First-principles data

crystal	space group	system	functional	remark	result
Ni3Fe	-	(111)-oriented film, ≈10 Å thick, Ni → Co substitution at the outermost Ni sites	revPBE	-	work function φ 4.6 eV
Ti2GaAs3	P-6m2, No. 187	substitutional Ge impurity at the As site (GeAs) (next to 3 Ga and 3 Ti), sublattice concentration 1/12	DFT (r2SCAN)	-	substitution energy 0.5 eV
In2Al2N3As	Pm, No. 6	-	PET-MAD-S 1.6+D3(BJ) (machine-learned potential)	-	formation enthalpy -0.6 eV atom⁻¹
GeO2	C2221	(110) surface, 4.4 Å film	DFT-PBE	doubtful: it includes the strain energy of another functional's geometry	surface energy γ 0.3 J/m2
ScAlN2	P4/mmm, No. 123	(110) surface, 8.5 Å thick	hybrid DFT (HSE06)	-	E_vac − E_VBM 4.2 eV
HfTiSe2Te2	P2/m, No. 10	substitutional Bi impurity at the Se site (BiSe), sublattice concentration 1/8	PBE+D3(BJ)	-	lattice parameter along the a axis 6.395 Å; lattice constant b 3.687 Å; c lattice constant 6.365 Å; avg. dopant–NN distance (3 neighbors) 2.995 Å; change in cell volume per atom 0.813 %
Ga4TeSe3	P3m1	As substituting for Se (site 2 of 3), 16.7% As	PBE+D3(BJ)	-	lattice parameter along the a axis 3.870 Å; c lattice constant 15.85 Å; avg. dopant–NN distance (3 neighbors) 2.422 Å; change in cell volume per atom -0.650 %
MnCoB2	Pmn2_1, No. 31	(100) surface, 4.5 Å thick	DFT-PBE	-	work function φ 5.0 eV